Computed values

r2SCAN+rVV10 gives the reaction [CHO2]* + Ru(tmm)(CO)3 → [CHO2]Ru(tmm)(CO)2* + CO (Ru(tmm)(CO)3 = tricarbonyl(trimethylenemethane)ruthenium) at a full inhibitor layer of HCOOH (bound by HCOOH → CHO2* + ½ H2; 6.7 per nm²) on bare copper(111) (surface cell area 1.48 nm²) (remark: not checked against measurements; an unconfirmed saddle) an energy of the transition state with respect to the separated reactants of 1.30 eV and an activation barrier relative to the adsorbed state of 1.85 eV. transition-state theory on rev-vdW-DF2//r2SCAN+rVV10 gives the reaction Hf(NMe2)4 → C8H23HfN4* + H* (by C-H scission; Hf(NMe2)4 = tetrakis(dimethylamido)hafnium) at a full inhibitor layer of octylphosphonic acid (bound by OctPO3H2 → PC8H18O3* + ½ H2; 5.4 per nm²), less one molecule per cell, on bare tungsten(110) (at a gas pressure of 10 Pa, in a 1.48 nm² simulation cell) (remark: not checked against measurements; from a constrained structure, not a true saddle; the inhibitors move aside, over an unknown barrier; the reference layer relaxed to a lower form; with estimated vibrations) a log10 of the surface reaction rate constant relative to the adsorbed state, k in s⁻¹, T = 250 °C of -56.9. HSE06-D3(BJ)//r2SCAN+rVV10 predicts that the reaction O-H* + Ge2H6 → O-GeH3* + GeH4 on amorphous HfO2 with 6.7 OH per nm² (1.19 nm² cell) (remark: not checked against measurements; one patch of a glass that a learned potential made) has a reaction energy to the adsorbed products, relative to the separated reactants of -0.56 eV, a ΔE_rxn (separated reactants → separated products) of 0.00 eV and a gaseous product desorption energy of 0.56 eV. r2SCAN+rVV10 gives dicarbonyl(cyclopentadienyl)cobalt adsorbed on a full inhibitor layer of acetic acid (bound by AcOH + OH* → C2H3O2* + H2O; 0.7 per nm²) on methylated amorphous SiO2 with 2.8 × 10¹⁴ Si-CH3/cm² and 1.4 × 10¹⁴ OH/cm² (SiOCH model) (surface cell area 1.45 nm²) (remark: not checked against measurements; one patch of a glass that a learned potential made; the slab may have a lower form) an adsorption energy for molecular (undissociated) adsorption, negative if favorable of -0.73 eV. transition-state theory on rev-vdW-DF2//r2SCAN+rVV10 gives the reaction [C2H3O2]* + Ru(cymene)(chd) → [C2H3O2]Ru(cymene)* + chd (Ru(cymene)(chd) = (1,3-cyclohexadiene)(p-cymene)ruthenium) at a full inhibitor layer of acetic acid (bound by AcOH → C2H3O2* + ½ H2; 5.6 per nm²), less one molecule per cell, on bare TiN(100) (1.78 nm² cell, gas at 10 Pa) (remark: not checked against measurements; a higher saddle may lie on the way; from a constrained structure, not a true saddle; with estimated vibrations) an Arrhenius activation energy of the reaction from the adsorbed state at 250 °C of 3.78 eV, a log10 of the surface reaction rate constant relative to the adsorbed state, k in s⁻¹, T = 250 °C of -23.8 and a log10 of the probability of reaction per gas-surface collision at 250 °C of -35.5. transition-state theory on r2SCAN+rVV10 predicts that the reaction Hf(NMe2)4 → C8H23HfN4* + H* (by C-H scission; Hf(NMe2)4 = tetrakis(dimethylamido)hafnium) at a full inhibitor layer of p-toluidine (bound by toluidine → C7H8N* + ½ H2; 1.9 per nm²) on bare ruthenium(0001) (at a gas pressure of 10 Pa, in a 1.57 nm² simulation cell) (remark: not checked against measurements; an unconfirmed saddle; assumes that the H is carried off; with estimated vibrations) has a log10 of the net rate per site in s⁻¹ at 150 °C, ignoring competing reactions of -11.9, a log10 of the net rate per site in s⁻¹ at 250 °C, ignoring competing reactions of -10.9 and a log10 of the net rate per site in s⁻¹ at 350 °C, ignoring competing reactions of -10.2.